Q: What does r2SCAN give for a Ga atom (with a share of the trapped electrons; neighbours O at 1.90, 1.91 and 1.95 Å; nearest metal In at 2.73 Å; 2.55 Å from the defect) at an O vacancy holding one H (charge -1; as H on metal; the missing O was bonded to 3 Ga; nearest metals Ga at 1.9 Å, Ga at 2.4 Å, Ga at 2.5 Å, Ga at 2.7 Å and Zn at 3.4 Å) in amorphous InGaZnO4 cooled from the melt at 3 K/ps (remark: not checked against measurements; a learned potential made the glass; it may ionize in a larger cell; metals trap two of the electrons, and in HSE06 such forms are almost never as stable as charge +1; without the cell's charged background, about 0.2 eV higher per unit of positive charge; with the core hole its sign may differ)?
A: The initial-state Ga 1s core-level binding energy shift relative to the Ga average in the defect-free film is -0.09 eV and the Ga 1s binding energy shift without final-state effects, relative to the same atom in the absence of the defect is -0.15 eV.

Task: estimate the r2SCAN result for a Ga atom (bonded to 4 O; 3.08 Å from the defect) at an O vacancy (charge 0; the missing O was bonded to 1 In and 2 Ga; nearest metals Ga at 1.6 Å, In at 2.2 Å, Ga at 3.1 Å, Ga at 3.7 Å and In at 3.8 Å) in amorphous indium-gallium oxide (1:1 In:Ga) (remark: not checked against measurements; a learned potential made the glass; with the core hole its sign may differ).
Answer: initial-state Ga 1s core-level binding energy shift relative to the Ga average in the defect-free film 0.17 eV and Ga 1s binding energy shift without final-state effects, relative to the same atom in the absence of the defect 0.34 eV

Q: What does r2SCAN give for a Ga atom (bonded to 4 O; 3.23 Å from the defect) at interstitial H (charge -1; as a hydroxyl; nearest metals In at 2.4 Å, Zn at 2.6 Å, In at 2.8 Å, In at 2.8 Å and In at 3.1 Å) in amorphous indium gallium zinc oxide with an atomic ratio of In:Ga:Zn = 4:1:1 (remark: not checked against measurements; a learned potential made the glass; metals trap two of the electrons, and in HSE06 such forms are almost never as stable as charge +1; includes a lasting rearrangement of the glass; without the cell's charged background, about 0.2 eV higher per unit of positive charge; with the core hole its sign may differ)?
A: The initial-state Ga 1s core-level binding energy shift relative to the Ga average in the defect-free film is -0.03 eV and the Ga 1s binding energy shift without final-state effects, relative to the same atom in the absence of the defect is 0.08 eV.

Q: What does r2SCAN give for a Ga atom (bonded to 4 O; 2.60 Å from the defect) at interstitial H (charge -1; as H on metal; nearest metals In at 1.7 Å, Ga at 2.5 Å, Ga at 2.6 Å, Zn at 3.2 Å and Ga at 3.3 Å) in amorphous indium gallium zinc oxide with an atomic ratio of In:Ga:Zn = 2:2:1 (remark: not checked against measurements; a learned potential made the glass; usually not the lowest form at this charge; includes a lasting rearrangement of the glass; without the cell's charged background, about 0.2 eV higher per unit of positive charge; with the core hole its sign may differ)?
A: The initial-state Ga 1s core-level binding energy shift relative to the Ga average in the defect-free film is -0.01 eV and the Ga 1s binding energy shift without final-state effects, relative to the same atom in the absence of the defect is -0.03 eV.

Q: What does r2SCAN give for a Ga atom (bonded to 5 O; 2.44 Å from the defect) at interstitial H (charge -1; as H on metal; nearest metals Ga at 1.6 Å, Ga at 2.4 Å, Ga at 2.6 Å, Ga at 2.9 Å and Ga at 2.9 Å) in Ga2O3 in the amorphous phase (remark: not checked against measurements; a learned potential made the glass; the structure isn't a minimum in HSE06; usually not the lowest form at this charge; without the cell's charged background, about 0.2 eV higher per unit of positive charge; with the core hole its sign may differ)?
A: The initial-state Ga 1s core-level binding energy shift relative to the Ga average in the defect-free film is -0.18 eV and the Ga 1s binding energy shift without final-state effects, relative to the same atom in the absence of the defect is 0.06 eV.

Q: What does r2SCAN give for a Ga atom (bonded to 4 O; 2.86 Å from the defect) at an O vacancy holding one H (charge -1; as H on metal; the missing O was bonded to 2 Ga and 1 Zn; nearest metals Ga at 1.2 Å, Ga at 1.8 Å, Zn at 2.5 Å, Ga at 3.3 Å and Ga at 3.3 Å) in amorphous gallium-zinc oxide (5:1 Ga:Zn) (remark: not checked against measurements; a learned potential made the glass; metals trap two of the electrons, and in HSE06 such forms are almost never as stable as charge +1; without the cell's charged background, about 0.2 eV higher per unit of positive charge; with the core hole its sign may differ)?
A: The initial-state Ga 1s core-level binding energy shift relative to the Ga average in the defect-free film is 0.10 eV and the Ga 1s binding energy shift without final-state effects, relative to the same atom in the absence of the defect is 0.02 eV.

Q: What does r2SCAN give for a Ga atom (bonded to 4 O; 2.38 Å from the defect) at interstitial H (charge +1; as a hydroxyl; nearest metals Zn at 2.2 Å, Zn at 2.4 Å, Ga at 2.4 Å, Zn at 2.5 Å and Zn at 2.5 Å) in amorphous indium gallium zinc oxide with an atomic ratio of In:Ga:Zn = 1:3:2 (remark: not checked against measurements; a learned potential made the glass; without the cell's charged background, about 0.2 eV higher per unit of positive charge; with the core hole its sign may differ)?
A: The initial-state Ga 1s core-level binding energy shift relative to the Ga average in the defect-free film is -0.07 eV and the Ga 1s binding energy shift without final-state effects, relative to the same atom in the absence of the defect is -0.10 eV.

Q: What does r2SCAN give for a Ga atom (bonded to 4 O; 2.75 Å from the defect) at interstitial H (charge -1; as a hydroxyl; nearest metals Ga at 2.4 Å, Zn at 2.5 Å, Zn at 2.5 Å, In at 2.6 Å and Ga at 2.8 Å) in amorphous In-Ga-Zn oxide (In:Ga:Zn = 1:2:1) (remark: not checked against measurements; a learned potential made the glass; metals trap two of the electrons, and in HSE06 such forms are almost never as stable as charge +1; without the cell's charged background, about 0.2 eV higher per unit of positive charge; with the core hole its sign may differ)?
A: The initial-state Ga 1s core-level binding energy shift relative to the Ga average in the defect-free film is -0.07 eV and the Ga 1s binding energy shift without final-state effects, relative to the same atom in the absence of the defect is 0.00 eV.

Task: estimate the r2SCAN result for a Ga atom (neighbours O at 1.83, 1.87 and 1.92 Å; H at 1.60 Å; nearest metal In at 2.97 Å; 1.6 Å from the defect) at an O vacancy holding one H (charge +1; as H on metal; the missing O was bonded to 1 In, 1 Ga and 1 Zn; nearest metals Ga at 1.8 Å, In at 2.3 Å, Zn at 2.6 Å, Ga at 3.3 Å and Zn at 3.5 Å) in amorphous indium gallium zinc oxide with an atomic ratio of In:Ga:Zn = 2:1:1 (remark: not checked against measurements; a learned potential made the glass; without the cell's charged background, about 0.2 eV higher per unit of positive charge; with the core hole its sign may differ).
Answer: initial-state Ga 1s core-level binding energy shift relative to the Ga average in the defect-free film 0.53 eV and Ga 1s binding energy shift without final-state effects, relative to the same atom in the absence of the defect 0.56 eV

Task: estimate the r2SCAN result for a Ga atom (neighbours O at 1.83, 1.93, 1.93 and 2.34 Å; H at 1.53 Å; nearest metal Ga at 3.00 Å; 1.53 Å from the defect) at an O vacancy holding one H (charge -1; as H on metal; the missing O was bonded to 1 In and 3 Ga; nearest metals In at 2.0 Å, Ga at 2.1 Å, Ga at 2.2 Å, Ga at 2.4 Å and Ga at 3.2 Å) in amorphous indium-gallium oxide (1:2 In:Ga) (remark: not checked against measurements; a learned potential made the glass; metals trap two of the electrons, and in HSE06 such forms are almost never as stable as charge +1; without the cell's charged background, about 0.2 eV higher per unit of positive charge; with the core hole its sign may differ).
Answer: initial-state Ga 1s core-level binding energy shift relative to the Ga average in the defect-free film -0.18 eV and Ga 1s binding energy shift without final-state effects, relative to the same atom in the absence of the defect -0.47 eV

Task: estimate the r2SCAN result for a Ga atom (with a share of the trapped electrons; neighbours O at 1.83, 1.86 and 2.04 Å; nearest metal Ga at 2.41 Å; 1.7 Å from the defect) at an O vacancy holding one H (charge -1; as H on metal; the missing O was bonded to 1 In, 2 Ga and 1 Zn; nearest metals Ga at 1.7 Å, Ga at 1.7 Å, Zn at 1.9 Å, In at 2.6 Å and Ga at 3.2 Å) in amorphous indium gallium zinc oxide with an atomic ratio of In:Ga:Zn = 1:3:6 (remark: not checked against measurements; a learned potential made the glass; metals trap two of the electrons, and in HSE06 such forms are almost never as stable as charge +1; without the cell's charged background, about 0.2 eV higher per unit of positive charge; with the core hole its sign may differ).
Answer: initial-state Ga 1s core-level binding energy shift relative to the Ga average in the defect-free film -0.15 eV and Ga 1s binding energy shift without final-state effects, relative to the same atom in the absence of the defect -0.27 eV

Task: estimate the r2SCAN result for a Ga atom (bonded to 5 O; 3.61 Å from the defect) at an O vacancy (charge 0; the missing O was bonded to 1 In, 1 Ga and 1 Zn; nearest metals Ga at 1.6 Å, Zn at 1.6 Å, In at 2.0 Å, In at 3.5 Å and Ga at 3.6 Å) in amorphous In-Ga-Zn oxide (In:Ga:Zn = 2:1:2) (remark: not checked against measurements; a learned potential made the glass; with the core hole its sign may differ).
Answer: initial-state Ga 1s core-level binding energy shift relative to the Ga average in the defect-free film 0.13 eV and Ga 1s binding energy shift without final-state effects, relative to the same atom in the absence of the defect -0.08 eV

Task: estimate the r2SCAN result for a Ga atom (bonded to 4 O; 3.44 Å from the defect) at an O vacancy holding two H (charge +2; as one H on metal and a hydroxyl; the missing O was bonded to 2 In and 2 Ga; nearest metals Ga at 2.0 Å, In at 2.2 Å, Ga at 2.2 Å, In at 2.7 Å and Ga at 3.4 Å) in amorphous indium-gallium oxide (3:1 In:Ga) (remark: not checked against measurements; a learned potential made the glass; without the cell's charged background, about 0.2 eV higher per unit of positive charge; with the core hole its sign may differ).
Answer: initial-state Ga 1s core-level binding energy shift relative to the Ga average in the defect-free film 0.11 eV and Ga 1s binding energy shift without final-state effects, relative to the same atom in the absence of the defect 0.12 eV

Task: estimate the r2SCAN result for a Ga atom (bonded to 5 O; 3.49 Å from the defect) at interstitial H (charge -1; as H on metal; nearest metals Zn at 1.6 Å, Zn at 1.7 Å, In at 2.9 Å, In at 3.1 Å and Zn at 3.3 Å) in amorphous indium gallium zinc oxide with an atomic ratio of In:Ga:Zn = 2:1:3 (remark: not checked against measurements; a learned potential made the glass; usually not the lowest form at this charge; without the cell's charged background, about 0.2 eV higher per unit of positive charge; with the core hole its sign may differ).
Answer: initial-state Ga 1s core-level binding energy shift relative to the Ga average in the defect-free film -0.25 eV and Ga 1s binding energy shift without final-state effects, relative to the same atom in the absence of the defect -0.16 eV

Q: What does r2SCAN give for a Ga atom (neighbours O at 1.81, 1.87 and 1.87 Å; H at 1.60 Å; nearest metal Zn at 3.04 Å; 1.6 Å from the defect) at an O vacancy holding two H (charge +2; as one H on metal and a hydroxyl; the missing O was bonded to 2 In, 1 Ga and 1 Zn; nearest metals Ga at 1.8 Å, In at 2.2 Å, Zn at 2.5 Å, In at 2.5 Å and In at 3.6 Å) in amorphous indium gallium zinc oxide with an atomic ratio of In:Ga:Zn = 2:3:1 (remark: not checked against measurements; a learned potential made the glass; without the cell's charged background, about 0.2 eV higher per unit of positive charge; with the core hole its sign may differ)?
A: The initial-state Ga 1s core-level binding energy shift relative to the Ga average in the defect-free film is 0.39 eV and the Ga 1s binding energy shift without final-state effects, relative to the same atom in the absence of the defect is 0.56 eV.

Q: What does r2SCAN give for a Ga atom (bonded to 4 O; 3.84 Å from the defect) at an O vacancy holding one H (charge -1; as H on metal; the missing O was bonded to 1 Ga and 2 Zn; nearest metals Zn at 1.6 Å, Zn at 1.9 Å, Ga at 2.0 Å, Zn at 2.9 Å and Ga at 3.3 Å) in amorphous indium gallium zinc oxide with an atomic ratio of In:Ga:Zn = 1:1:2 (remark: not checked against measurements; a learned potential made the glass; it may ionize in a larger cell; metals trap two of the electrons, and in HSE06 such forms are almost never as stable as charge +1; without the cell's charged background, about 0.2 eV higher per unit of positive charge; with the core hole its sign may differ)?
A: The initial-state Ga 1s core-level binding energy shift relative to the Ga average in the defect-free film is 0.45 eV and the Ga 1s binding energy shift without final-state effects, relative to the same atom in the absence of the defect is 0.10 eV.

Q: What does r2SCAN give for a Ga atom (bonded to 4 O; 3.39 Å from the defect) at an O vacancy holding one H (charge -1; as H on metal; the missing O was bonded to 1 In and 2 Ga; nearest metals Ga at 1.9 Å, In at 2.0 Å, Ga at 2.4 Å, Ga at 3.4 Å and Ga at 3.6 Å) in amorphous indium-gallium oxide (1:5 In:Ga) (remark: not checked against measurements; a learned potential made the glass; metals trap two of the electrons, and in HSE06 such forms are almost never as stable as charge +1; without the cell's charged background, about 0.2 eV higher per unit of positive charge; with the core hole its sign may differ)?
A: The initial-state Ga 1s core-level binding energy shift relative to the Ga average in the defect-free film is 0.16 eV and the Ga 1s binding energy shift without final-state effects, relative to the same atom in the absence of the defect is 0.08 eV.

Q: What does r2SCAN give for a Ga atom (bonded to 4 O; 3.30 Å from the defect) (the higher in shift of 2 such) at an O vacancy (charge 0; the missing O was bonded to 1 Ga and 3 Zn; nearest metals Zn at 1.5 Å, Ga at 1.7 Å, Zn at 1.8 Å, Zn at 2.5 Å and Ga at 3.3 Å) in amorphous Ga-Zn oxide (Ga:Zn = 1:1) (remark: not checked against measurements; a learned potential made the glass; with the core hole its sign may differ)?
A: The initial-state Ga 1s core-level binding energy shift relative to the Ga average in the defect-free film is -0.40 eV and the Ga 1s binding energy shift without final-state effects, relative to the same atom in the absence of the defect is -0.14 eV.

Q: What does r2SCAN give for a Ga atom (bonded to 4 O; 3.43 Å from the defect) at an O vacancy (charge 0; the missing O was bonded to 2 In and 1 Zn; nearest metals In at 2.0 Å, Zn at 2.1 Å, In at 2.6 Å, In at 2.7 Å and Ga at 3.4 Å) in amorphous indium gallium zinc oxide with an atomic ratio of In:Ga:Zn = 3:1:1 (remark: not checked against measurements; a learned potential made the glass; it may ionize in a larger cell; with the core hole its sign may differ)?
A: The initial-state Ga 1s core-level binding energy shift relative to the Ga average in the defect-free film is 0.12 eV and the Ga 1s binding energy shift without final-state effects, relative to the same atom in the absence of the defect is 0.02 eV.

Q: What does r2SCAN give for a Ga atom (bonded to 4 O; 2.52 Å from the defect) at an O vacancy (charge +2; the missing O was bonded to 2 In, 1 Ga and 1 Zn; nearest metals Zn at 1.8 Å, Ga at 2.5 Å, In at 2.6 Å, In at 2.7 Å and Zn at 3.5 Å) in amorphous indium gallium zinc oxide with an atomic ratio of In:Ga:Zn = 4:2:3 (remark: not checked against measurements; a learned potential made the glass; the structure isn't a minimum in HSE06; without the cell's charged background, about 0.2 eV higher per unit of positive charge; with the core hole its sign may differ)?
A: The initial-state Ga 1s core-level binding energy shift relative to the Ga average in the defect-free film is -0.07 eV and the Ga 1s binding energy shift without final-state effects, relative to the same atom in the absence of the defect is 0.29 eV.

Q: What does r2SCAN give for a Ga atom (bonded to 4 O; 2.94 Å from the defect) at an O vacancy (charge +2; the missing O was bonded to 2 In, 1 Ga and 1 Zn; nearest metals In at 2.3 Å, In at 2.3 Å, Zn at 2.5 Å, Ga at 2.9 Å and In at 3.3 Å) in amorphous indium gallium zinc oxide with an atomic ratio of In:Ga:Zn = 5:1:3 (remark: not checked against measurements; a learned potential made the glass; the structure isn't a minimum in HSE06; includes a lasting rearrangement of the glass; without the cell's charged background, about 0.2 eV higher per unit of positive charge; with the core hole its sign may differ)?
A: The initial-state Ga 1s core-level binding energy shift relative to the Ga average in the defect-free film is 0.27 eV and the Ga 1s binding energy shift without final-state effects, relative to the same atom in the absence of the defect is 0.08 eV.

Task: estimate the r2SCAN result for a Ga atom (bonded to 4 O; 3.78 Å from the defect) at an O vacancy holding one H (charge +1; as H on metal; the missing O was bonded to 2 Ga and 2 Zn; nearest metals Ga at 1.8 Å, Zn at 2.1 Å, Ga at 2.4 Å, Zn at 2.6 Å and Ga at 3.4 Å) in amorphous gallium-zinc oxide (2:1 Ga:Zn) (remark: not checked against measurements; a learned potential made the glass; without the cell's charged background, about 0.2 eV higher per unit of positive charge; with the core hole its sign may differ).
Answer: initial-state Ga 1s core-level binding energy shift relative to the Ga average in the defect-free film 0.12 eV and Ga 1s binding energy shift without final-state effects, relative to the same atom in the absence of the defect 0.17 eV

Q: What does r2SCAN give for a Ga atom (bonded to 5 O; 3.03 Å from the defect) at an O vacancy holding one H (charge -1; as H on metal; the missing O was bonded to 1 In and 2 Ga; nearest metals Ga at 1.4 Å, In at 1.9 Å, Ga at 2.1 Å, In at 3.4 Å and Ga at 3.5 Å) in amorphous indium gallium zinc oxide with an atomic ratio of In:Ga:Zn = 1:4:1 (remark: not checked against measurements; a learned potential made the glass; metals trap two of the electrons, and in HSE06 such forms are almost never as stable as charge +1; without the cell's charged background, about 0.2 eV higher per unit of positive charge; with the core hole its sign may differ)?
A: The initial-state Ga 1s core-level binding energy shift relative to the Ga average in the defect-free film is -0.04 eV and the Ga 1s binding energy shift without final-state effects, relative to the same atom in the absence of the defect is -0.23 eV.

Task: estimate the r2SCAN result for a Ga atom (bonded to 4 O; 3.52 Å from the defect) at an O vacancy (charge 0; the missing O was bonded to 1 In and 3 Zn; nearest metals In at 1.7 Å, Zn at 2.0 Å, Zn at 2.3 Å, Zn at 2.5 Å and Zn at 3.4 Å) in amorphous indium gallium zinc oxide with an atomic ratio of In:Ga:Zn = 3:1:2 (remark: not checked against measurements; a learned potential made the glass; it may ionize in a larger cell; with the core hole its sign may differ).
Answer: initial-state Ga 1s core-level binding energy shift relative to the Ga average in the defect-free film -0.26 eV and Ga 1s binding energy shift without final-state effects, relative to the same atom in the absence of the defect 0.04 eV